DFT results

Formula & Space group & System & Functional & Remark & Result \\
\hline
CH$_2$CHCC/Mo(110) & - & - & rev-vdW-DF2 & - & shortest bond from adsorbate C to surface Mo 2.05 Å; shortest bond from adsorbate H to surface Mo 2.07 Å; longest C-C bond length within the adsorbate 1.48 Å; longest C-H bond length within the adsorbate 1.15 Å \\
H-capped Ge(111) surface, one H per top-layer Ge atom & - & reaction Ge-H* + MoO2Cl2 → Ge-MoO2Cl* + HCl (ligand exchange on a hydrogen-ended surface), 1.25 nm² cell & HSE06-D3(BJ)//r2SCAN+rVV10 & not checked against measurements & adsorption energy before reaction (negative if bound) -0.52 eV; reaction energy (from the separated reactants to the separated products) 0.10 eV; reaction energy (from the separated reactants to the adsorbed products, before desorption) 0.06 eV; desorption energy of the gaseous product 0.04 eV \\
amorphous phase of In-Ga-Zn-O with 2:2:1 cation stoichiometry & - & O atom (bonded to 1 In, 1 Ga and 2 Zn at 1.97 to 2.20 Å), defect-free, quenched sample 4 & r2SCAN with semicore states & such values missed their lab check; a learned potential made the glass & quadrupole coupling C_Q of ¹⁷O 1.77 MHz \\
amorphous phase of In-Ga-Zn-O with 1:4:1 cation stoichiometry & - & interstitial H (charge 0; as H on metal; nearest metals Zn at 1.7 Å, Ga at 2.1 Å, Ga at 2.6 Å, Ga at 2.7 Å and Ga at 3.1 Å) & r²SCAN & not checked against measurements; a learned potential made the glass; this form is never the stable one in HSE06 & standard deviation of the whole ESR pattern from In, Ga and H hyperfine splittings 18.5 mT; standard deviation of the whole ESR pattern from In, Ga and H hyperfine splittings (without the nucleus that adds most) 4.3 mT; participation ratio of the spin (as a share of a cell of about 170 atoms) 0.033 \\
amorphous In-Ga mixed oxide with a molar In-to-Ga ratio of 3:1 & - & O atom (neighbours In at 2.09 Å (which has 5 O), In at 2.15 Å (6 O), Ga at 2.16 Å (5 O), In at 2.38 Å (6 O)), defect-free, quenched sample 4, 1 eV broadening, energy scale calibrated to ZnO's measured peak & r2SCAN with half a core hole & not checked against measurements; a learned potential made the glass & peak cross-section of the O K-edge absorption (1st of 2 peaks) 1.17 Mb; peak cross-section of the O K-edge absorption (2nd of 2 peaks) 0.90 Mb \\
Ir(111), with a quarter layer of O in fcc hollows (2×2) & - & reaction RuCp2 → Ru(C5H5)* + C5H5* (dissociative adsorption), 1.02 nm² cell & r2SCAN+rVV10 & the saddle covers only part of the step & zero-point correction to the activation barrier (from the adsorbed state) 0.02 eV; zero-point correction to the transition-state energy (relative to the separated reactants) -0.08 eV \\
rhodium in place of an zirconium atom in amorphous ZrB$_2$ & - & mean over sites & r²SCAN & not checked against measurements; a learned potential made the glass & substitution energy (against bulk Rh and bulk Zr) 1.34 eV \\
AlH(CH$_3$)F/RuAl(100) (Al-terminated) & - & - & detailed balance with unit sticking on RPBE//rev-vdW-DF2 & the same calculation in rev-vdW-DF2 missed its lab check on binding energies & log10 of the desorption rate constant in s⁻¹ (200 °C) 0.2; log10 of the desorption rate constant in s⁻¹ (300 °C) 3.3; log10 of the desorption rate constant in s⁻¹ (400 °C) 5.5 \\
gas-phase protolysis Ni(tmeda)Cl2 + HCOOH → Ni(tmeda)(HCOO)Cl + HCl & - & tmeda: tetramethylethylenediamine & PW6B95-D3(BJ)//ωB97X-D3(BJ) & the same calculation in ωB97M-V missed its lab check on activation energies; the saddle lies below the separated products & activation enthalpy at 298 K (from separated reactants, triplet path) 4.5 kJ/mol \\
OH-covered a-SiO$_2$ with 4.1 OH nm⁻² & - & reaction O-H* + SiMe3(NMe2) → O-SiMe2(NMe2)* + CH4 (first ligand exchange), 1.45 nm² cell & HSE06-D3(BJ)//r2SCAN+rVV10 & r2SCAN+rVV10 missed its lab check on barriers; a higher saddle may lie on the way; a lower path may exist; one patch of a glass that a learned potential made & activation barrier (from the adsorbed state) 1.91 eV; transition-state energy (relative to the separated reactants) 0.80 eV; reverse barrier (from the adsorbed products) 2.91 eV; overall barrier (largest rise from any state to a later one, desorption included) 1.91 eV \\
Si(100)-(2×1) slab with one NH$_2$ at the same end of every dimer in a row and one H at the opposite end & - & O atom (in H2O, which has no bond to the surface; bonded to 2 H; accepting an H bond from N, donating an H bond to N) of reacted H2O2 (split into H2O (with no bond to the surface) and O (on Si)), coverage 0.85 per nm² & r2SCAN ΔSCF on r2SCAN+rVV10 geometries & not checked against measurements; other products may be lower & core-level O 1s binding-energy shift (relative to O bonded to H and O in gaseous H2O2) -4.35 eV; initial-state part of the O 1s shift (relative to O bonded to H and O in gaseous H2O2) -2.68 eV; final-state (screening) part of the O 1s shift (relative to O bonded to H and O in gaseous H2O2) -1.67 eV \\
amorphous phase of In-Ga-Zn-O with 3:1:1 cation stoichiometry & - & O atom (neighbours In at 2.09 Å (which has 5 O), In at 2.11 Å (6 O), In at 2.14 Å (6 O)), defect-free, quenched sample 4, 1 eV broadening, energy scale calibrated to ZnO's measured peak & r2SCAN with a full core hole & not checked against measurements; a learned potential made the glass & peak cross-section of the O K-edge absorption (1st of 2 peaks) 0.96 Mb; peak cross-section of the O K-edge absorption (2nd of 2 peaks) 0.96 Mb \\
monoclinic InGaZnO$_4$ (IGZO) & P2/m & defect pair of an O self-interstitial and Zn-site Mg, with its cations ordered, in its lowest form at each charge & r²SCAN & the pair may not be bound; not checked against measurements & relaxation volume (charge 0) 8.2 Å³; slope of the formation energy with tensile biaxial strain in the (001) plane (charge 0) -124 meV/%; slope of the formation energy with tensile strain under uniaxial stress along [100] (charge 0) -49 meV/% \\
gaseous NHiPr⁺ & - & rearranged, cation of: isopropylaminyl radical & ωB97M-V//ωB97X-D3(BJ) & - & ground-state spin multiplicity 1 \\
slab model of the orthorhombic Pca21 HfO$_2$ (100) surface (free-standing, 6 cation layers) & - & polar axis c, with 4 H2O taken up on each face per 25 Å² cell & r2SCAN on r2SCAN+rVV10 geometries & not checked against measurements; some molecules are loosely bound and turn easily; sensitive to the arrangement of H & magnitude of the difference between its faces' vacuum levels 0.01 eV \\
Ru (0001), bare & - & trichloro(cyclopentadienyl)hafnium adsorbed on a full inhibitor layer of butanethiol (bound by BuSH → C4H9S* + ½ H2; 5.7 per nm²), less one molecule per cell,, 1.57 nm² cell, gas at 10 Pa & transition-state theory on rev-vdW-DF2//r2SCAN+rVV10 & not checked against measurements; with estimated vibrations & log10 of the equilibrium fractional coverage by the intact molecule, ignoring reactions (250 °C) -10.3 \\
β-Si3N4(0001) with 6.0 NH2 and 6.0 NH per nm² & - & Hf atom (in BCl2H5HfN3; bonded to 3 N, and to 4 N of the surface) of the adsorbed product of the step Hf-N-H* + BCl3 → Hf-N-BCl2* + HCl (earlier: HfCl4 binds at N-H and loses Cl as HCl, then NH3 replaces the grafted group's Cl with NH2, releasing HCl (three times)), coverage 0.67 per nm² & r2SCAN on r2SCAN+rVV10 geometries & the product may have lower forms & Bader charge of Hf (ground state) 2.47 e; Bader charge of Hf (with the core hole, counting its charge) 2.50 e; adsorbate's gain of Bader electrons with the core hole (which overstates the charge transfer) 0.46 \\
the gas-phase dissociative ionization e⁻ + ICN → CN⁺ + I + 2 e⁻ & - & parent molecule: cyanogen iodide & r2SCAN-D4//ωB97X-D3(BJ) & - & thermochemical threshold energy at 0 K 17.23 eV \\
wurtzite Al$_{0.83}$Sc$_{0.17}$N doped with 33.3% Ga on the cation sites & - & stress-free, one quasi-random Al24Ga16Sc8N48 cell & LDA & - & lattice constant a 3.177 Å; lattice constant c 5.051 Å \\
reaction [BF(OH)$_2$(H$_2$O)](aq) ⇌ [BF(OH)$_3$]⁻(aq) + H⁺(aq) & - & - & ωB97M-V/SMD//B3LYP-D4 with 12 explicit outer waters & this method missed its lab check; the method's mean absolute error on like measurements is 1.6 log units & pKa at 25 °C 3.3; standard Gibbs energy of reaction at 25 °C 18.9 kJ/mol \\
O-deficient t-ZrO$_2$ (P42/nmc) with 3.12% of O sites vacant and uncompensated & - & clamped to the polar phase's (111) plane at +2% biaxial strain, in its own lowest orientation, Zr32O62 cell & r²SCAN & not checked against measurements; the tetragonal cell is distorted, and is tetragonal only on average & mean optical permittivity 5.43 \\
amorphous In-Zn oxide (In:Zn = 2:1) & - & O atom (bonded to 3 In and 1 Zn; 3.46 Å from the defect) at interstitial H (charge +1; as a hydroxyl; nearest metals In at 2.4 Å, In at 2.7 Å, In at 2.8 Å, In at 2.9 Å and In at 3.3 Å) & HSE06 on r2SCAN geometries & such values missed their lab check; a learned potential made the glass & quadrupole coupling C_Q of ¹⁷O -1.69 MHz \\
gas-phase dissociation SiMe2(OMe) → SiMe(OMe) + CH3 & - & - & CCSD(T)//ωB97X-D3(BJ) & not checked against measurements & bond dissociation energy at 0 K 2.15 eV \\
hydroxylated α-Al$_2$O$_3$(0001) slab carrying 15.3 bridging OH groups per square nanometer of surface & - & surface O atom (bonded to 2 Al, and to Al of the adsorbate; accepting an H bond from O; level with the adsorbate-free surface's top heavy atom) beside the adsorbed product of the step O-AlMe2* + O3 → O-AlMe(OOOMe)* (earlier: AlMe3 monomer binds at O-H and loses Me as CH4), coverage 0.73 per nm² & r2SCAN on r2SCAN+rVV10 geometries & the product may have lower forms & Bader charge of O (ground state) -1.64 e; Bader charge of O (with the core hole, counting its charge) -0.92 e \\